Computed values

P42/nmc tetragonal HfO₂ containing 3.12% magnesium and 3.12% molybdenum on the metal sites, 0 GPa, Hf₃₀MgMoO₆₄ quasirandom supercell, single configuration / PBEsol (remark: not checked against measurements; the tetragonal cell is distorted, and is tetragonal only on average; the cell is held, and may deform if free) / ⟨ε_∞⟩: 5.20
initially clean Cu(111) surface with S at a coverage of 13.7 × 10¹⁴ cm⁻², recoil ejection of S from the surface, 7.492 eV primary knock-on atom S in the topmost position, 4 S–Cu bonds to the slab, directed along the normal toward vacuum, 0.66 nm² cell, 0 K, one simulation / r²SCAN molecular dynamics / local moment μ_S (within atomic spheres, t = 127.1 fs): 1.07 μ_B
In-Ga-Zn oxide (amorphous, 1:4:1 metal atomic ratio), O atom (bonded to 2 In, 1 Ga and 1 Zn; 3.39 Å from the defect) at an O vacancy holding one H (charge +1; as H on metal; the missing O was bonded to 2 Ga; nearest metals Ga at 1.8 Å, Ga at 2.4 Å, Zn at 2.7 Å, Ga at 2.9 Å and Zn at 3.0 Å) / r2SCAN (remark: not checked against measurements; a learned potential made the glass; without the cell's charged background, about 0.2 eV higher per unit of positive charge; with the core hole its sign may differ) / initial-state ΔBE(O 1s) vs. the O mean in the defect-free film: -0.29 eV / change in the atom's initial-state O 1s binding energy on introducing the defect: 0.09 eV
intermediate in the gas-phase ligand-exchange reaction RhCl₃ + GeH₄ → RhHCl₂ + GeH₃Cl, spin singlet, Rh-Cl retained and Rh-H formed, other reacting bonds absent / r²SCAN-D4//ωB97X-D3(BJ) (remark: not checked against measurements; a ground state's spin is unsure) / ΔH_298 with respect to the isolated reactants: -94.7 kJ mol⁻¹
Co occupying the Al sublattice at the Σ9 (221)[11̄0] symmetric tilt boundary of CsCl-structured RuAl, boundary loaded with 3.75 solute atoms per nm² / PBEsol / μ(Co solute): 1.22 μ_B
the reaction HCOOH* → CHOH* + O* on Ir(211) precovered with 1.8 CH2CHCH2 per nm², 1.09 nm² cell / rev-vdW-DF2 (remark: this method missed its lab check on clean surfaces' barriers; any barrier to entering the layer is left out) / transition-state level on the energy profile, with the gas-phase reactant as zero: -0.38 eV
perovskite CaTiO₃/CaZrO₃ (111) superlattice, layers alternately 2 and 2 cation planes thick, stress-free, Pc space group / r²SCAN+rVV10 (remark: not checked against measurements) / max. O displacement from ideal site: 0.69 Å
α-cristobalite SiO₂(101) surface with 4.9 single silanol groups per nm², Sb atom (in C3H9ClSbSiTe; bonded to Cl and Te, and to O of the surface) of the adsorbed product of the step O-SbCl2* + Te(SiMe3)2 → O-SbCl(Te(SiMe3))* + SiMe3Cl (earlier: SbCl3 binds at O-H and loses Cl as HCl), 0.61 nm⁻² coverage / PBEsol ΔSCF on r²SCAN+rVV10 geometries (remark: its lab check passed, but had no case like this; its calibration, in a metal, may not carry over; the product may have lower forms; less sure, as electrons probably drifted into a level that the hole pulls down) / Sb 3d5/2 core ionization energy (relative to the vacuum level of the surface with no adsorbate, calibrated using one experimental peak): 535.68 eV
zircon-type ZrSiO₄, P_Si, charge 0, spin 1/2, about Cs symmetry, nucleus: O with 1 P at 1.55 Å and 2 Zr at 2.24 to 2.35 Å, 4.35 Å from the atom with the most spin, mean of 2 alike / r²SCAN on HSE06 geometries (remark: this charge is never the stable one; in a test radical the isotropic part was over 25% off the all-electron value) / a_iso(¹⁷O): -5.63 MHz / electron–nuclear dipolar coupling constant T for ¹⁷O (A∥ = A_iso + 2T): -0.13 MHz
α-Al2O3 (space group R-3c), F on O's site next to Hf on Al's site, charge +1, spin 1/2, about C1 symmetry, nucleus: Hf with 5 O at 1.99 to 2.12 Å and 1 F at 2.10 Å, part of the defect and with the most spin / PBEsol on HSE06 geometries (remark: hardly checked against measurements for such a metal; the orbital term is left out, and may be large; the isotropic part lacks core polarization) / A_iso(¹⁷⁷Hf): 45.6 MHz / axial part (A∥ − A_iso)/2 of the ¹⁷⁷Hf hyperfine tensor: -15.8 MHz
C11b MoSi2(110) / 1 atomic plane of rock-salt TiN(001) / C11b MoSi2(110) junction, lowest layer named first, shared in-plane supercell holding 6:12:6 surface cells, peak strain 2.5%, angle between close-packed rows across the lower interface 3°, across the upper 3° / RPBE (remark: the same calculation in r2SCAN missed its lab check; an idealized interface; a layer is distorted or partly rebuilt) / interfacial work of adhesion between the TiN and the underlying MoSi₂: 1.42 J m⁻²
AlN, Ge_Al–Zn_Al center, charge +1, spin 1/2, about C1 symmetry, nucleus: Zn with 4 N at 1.95 to 2.22 Å, part of the defect, 2.22 Å from the atom with the most spin / r²SCAN on HSE06 geometries / ⁶⁷Zn electric quadrupole coupling e²qQ/h: 50.2 MHz / net unpaired spin inside the atomic Voronoi polyhedron: 0.055 electrons
a free-standing (100) film of 6 cation layers cut from polar orthorhombic (Pca21) HfO2, polar axis c, 1×2 cell, bare, doped with 1 Be for Hf and 1 O vacancy per 51 Å² cell, dopants in the second cation layer / LDA on r²SCAN+rVV10 geometries (remark: the same calculation in r2SCAN+rVV10 missed its lab check; the doped film is only metastable with the dopants in the middle; includes a rearrangement of a face with the dopants in the middle) / segregation energy of Be from the film's middle, negative if favorable: -0.793 eV per Be
In-Ga-Zn oxide (amorphous, 5:1:6 metal atomic ratio), In atom (bonded to 5 O at 2.03 to 2.25 Å), quenched structure 6, no defects / r2SCAN (remark: such values missed their lab check, which had only other elements; a learned potential made the glass) / ¹¹⁵In quadrupolar coupling constant C_Q: -206 MHz / EFG asymmetry parameter η: 0.81
Si(100)-(2×1), with one H on each dimer atom, after adsorbing 2.5 HF per nm², removal of one surface atom as SiF3(g), 1.18 nm² cell / RPBE//r²SCAN+rVV10 (remark: not checked against measurements; a rebuilt layer, which a real surface needn't reach; an upper bound) / removal energy at the easiest site found, with any ligands taken from the surface: 2.70 eV
amorphous oxide of In and Zn in the atomic ratio 5:1, In atom (neighbours O at 2.15, 2.15, 2.18, 2.18 and 2.39 Å; H at 1.96 Å; nearest metal Zn at 2.87 Å; 1.96 Å from the defect) at an O vacancy holding one H (charge 0; as H on metal; the missing O was bonded to 4 In; nearest metals In at 1.8 Å, In at 2.4 Å, In at 2.7 Å, In at 2.7 Å and Zn at 3.4 Å) / HSE06 on r²SCAN geometries (remark: not checked against measurements; a learned potential made the glass; it may ionize in a larger cell; this method's Ga and In couplings were 30 to 70% too small in two measured radicals; the isotropic part lacks core polarization; this form is never the stable one in HSE06) / ¹¹⁵In hyperfine tensor average (A_xx + A_yy + A_zz)/3: 58.4 MHz / smallest-magnitude eigenvalue of the In-115 hyperfine matrix: 51.9 MHz / second-strongest principal hyperfine coupling to the indium-115 nucleus: 52.8 MHz / A_max(¹¹⁵In) (hyperfine principal value of largest magnitude): 70.6 MHz
HfZrO4 (space group Pc), W on Hf's site next to interstitial O, polar orthorhombic phase, Hf and Zr in alternate (001) planes, charge +1, spin 1/2, about C1 symmetry, nucleus: O with 1 W at 2.04 Å, 2 Zr at 2.15 to 2.34 Å and 1 Hf at 2.49 Å, 2.57 Å from the atom with the most spin / HSE06 (remark: this charge is never the stable one) / PAW-sphere p spin population of the atom: 0.012 electrons
Aurivillius-phase SrBi2Ta2O9 (space group Cmc21), Si on Sr's site / r2SCAN / Bader charge on Si for defect charge state q = +2: 3.28 e / Bader charge on Si for defect charge state q = 0: 1.77 e
zinc-blende SiGe (space group F-43m), Sn on Ge's site next to interstitial H, an ordered alloy, charge 0, spin 1/2, about C3v symmetry, nucleus: Ge with 4 Si at 2.39 to 2.41 Å and 1 H at 2.74 Å, 3.88 Å from the atom with the most spin, mean of 3 alike / HSE06 (remark: this charge is never the stable one; sensitive to the k-mesh) / net unpaired spin inside the atomic Voronoi polyhedron: 0.034 electrons / integrated s spin density inside the atomic PAW sphere: 0.004 electrons / PAW-sphere p spin population of the atom: 0.019 electrons / atomic d spin population ρ_d (PAW sphere): 0.001 electrons
the reaction CCHCHCHCHC* → CCHCHCCHC* + H* on Mo/Si-terminated tetragonal MoSi2(110) / RPBE//rev-vdW-DF2 (remark: the barrier may be too low, as DFT didn't follow the whole path) / energy barrier for the surface reaction from the adsorbed initial state: 0.96 eV
H interstitial in 4:1:1 (In:Ga:Sn) amorphous In-Ga-Sn oxide, averaged over O sites with 2 In + 2 Ga neighbours / r2SCAN (remark: a learned potential made the glass; not checked against measurements) / E − ⟨E⟩ over O sites at q = +1: 0.08 eV
N vacancy plus O close to the interface between SiO₂ and a polar face of Al₀.₂₅Ga₀.₇₅N, Al₀.₂₅Ga₀.₇₅N side of interface 1 with SiO₂ (Al₀.₂₅Ga₀.₇₅N(0001), metal polarity), distance 1.3 Å / HSE06 (remark: one site in one model) / total spin moment in charge state -1: 0.00 μ_B / nearest-neighbor distance of the O atom, to Al, charge state -1: 1.853 Å / q_IAO(O), charge state -1: -0.78 e
a-Si₃N₄ (NH₂ areal density = 4.3 nm⁻², NH areal density = 4.3 nm⁻²), etch step (*N)3Si(OH) + H2O(g) + H2O(g) → (*N)2Si(OH)2 + *NH + H2O(g) (H2O breaking the Si-N back bond, with a second H2O as the proton's relay), Si site with initial bond lengths Si-O 1.65 Å and Si-N 1.73, 1.78, 1.79 Å, breaking the 1.78 Å bond, 1.16 nm² cell / r²SCAN+rVV10 (remark: not checked against measurements; its edge-sharing tetrahedra may be unusually reactive; one patch of a glass that a learned potential made; one site of one small amorphous model; the surface is metastable, as it has a lower form) / reaction energy from separated reactants to separated products: -0.14 eV / final-state energy relative to the separated reactants (products still adsorbed): -0.68 eV
bare zinc-blende ZnS(110), C atom (bonded to 3 H and C) of intact adsorbed EtSH, coverage 0.82 per nm² / PBEsol ΔSCF on r²SCAN+rVV10 geometries (remark: not checked against measurements) / ΔE_B(C 1s) relative to C bonded to 3 H and C in C2H5SH(g): -0.38 eV
hexagonal La2O3 (space group P-3m1), Cu on La's site, net spin 1 μB at charge +1 and 0 μB at charge 0 / HSE06 (remark: it has rearranged away from the named sites; the same atoms are lower as another defect; from an extrapolated curve; such values missed their lab check) / reorganisation energy λ for q = +1, starting at the q = 0 equilibrium geometry: 0.95 eV / Huang–Rhys S of the final charge state +1 after a vertical transition at the geometry of charge state 0: 36
Sb on Ru's site in amorphous Ru50Ta50, mean over sites / PBEsol on r²SCAN geometries (remark: not checked against measurements; a learned potential made the glass; only 1 site gave a value; sites were chosen for an easy hop of the host's atom) / E_b(solute–V_Ru), neighbouring pair, positive for attraction: 0.49 eV / vacancy exchange barrier with a neighboring Ru vacancy: 0.79 eV
bixbyite In2O3 (space group Ia-3), N on O's site next to N on O's site, charge +2, spin 1, about C2 symmetry / DD-PBE0 on HSE06 geometries / total net spin on indium atoms: 0.14 electrons / total net spin on nitrogen atoms: 1.67 electrons / total net spin on oxygen atoms: 0.19 electrons
cubic BN (F-43m) with a 3.12% C fraction on the B sublattice (2.7×10²¹ cm⁻³), neutral dopants in a periodic supercell, lattice constants fixed at the undoped r2SCAN values, 3m site symmetry, without SOC / r2SCAN (remark: not checked against measurements) / dopant-induced shift ΔE of the lowest-lying sublevel of the minority-spin valence-band edge: -0.913 eV / minority-spin spectral weight of the lowest VBM sublevel: 9 % / change in energy with doping of the next-to-lowest level split from the top of the valence band, for minority spin: -0.066 eV / spectral weight of the 2nd-lowest sublevel of the split VB edge for minority spin: 65 % / shift of the third-lowest sublevel of the split valence band maximum upon doping, minority-spin channel: 0.488 eV / minority-spin VB-edge spectral weight in the third-lowest split level: 23 %
amorphous oxide of Ga and Zn in the atomic ratio 2:1, Ga atom (bonded to 5 O at 1.83 to 2.08 Å), quenched structure 3, no defects / r2SCAN (remark: such values missed their lab check; a learned potential made the glass) / ⁷¹Ga C_Q: -17.2 MHz / EFG asymmetry parameter η: 0.23
amorphous GaF3, reaction Ga(HCOO)3* → Ga vacancy + Ga(HCOO)3(g) at a top Ga atom (originally bonded to 5 F), 1.39 nm² cell / HSE06-D3(BJ)//r²SCAN+rVV10 (remark: not checked against measurements; one site of one small amorphous model) / desorption energy of the volatile etch product: 2.79 eV
polar tetragonal (P4mm) PbTiO₃(001) slab between the (001) faces of two short-circuited rhodium electrodes, 16 cation planes thick, ending in TiO2 below and PbO above, fcc Rh strained to fit the film, abrupt single-domain model, polarized away from the top interface, at the interface that the polarization points away from / r²SCAN+rVV10 (remark: not checked against measurements) / surface density of contacts between the film's O and the electrode's Rh: 6.6 per nm² / shortest contact distance between film O and electrode Rh atoms: 2.00 Å / average contact length d_avg from oxygen in the film to rhodium in the electrode: 2.00 Å / surface density of contacts between the film's Pb and the electrode's Rh: 6.6 per nm² / shortest contact distance between film Pb and electrode Rh atoms: 2.66 Å / average contact length d_avg from lead in the film to rhodium in the electrode: 2.66 Å
Se-site-doped 2H-MoSe₂ (P63/mmc) with an atomic ratio F/(Se + F) of 2.08% (6.7×10²⁰ cm⁻³), bulk layered host, neutral dopants in periodic supercell geometry, lattice held at undoped r2SCAN+rVV10 values, site sym. m, w/o SOC / TASK on r²SCAN+rVV10 geometries (remark: not checked against measurements; another form is close in energy, and other methods may prefer it) / energy change from undoped to doped crystal for the lowest majority-spin sublevel of the conduction band minimum: -0.074 eV / spectral weight of the lowest majority-spin level of the split conduction band minimum: 14 % / energy shift upon doping of the second-lowest majority-spin level of the split conduction band minimum: 0.012 eV / spectral weight of level 2 (second-lowest in energy) of the split conduction band edge, majority spin: 70 %